Simulation summary

N6Zn [No. 5], Zn-site Tl (Tl_Zn), 1/4 substitution; AM05; theoretical widest gap near the Fermi level 2.478 eV; theoretical gap between filled and empty levels 0.028 eV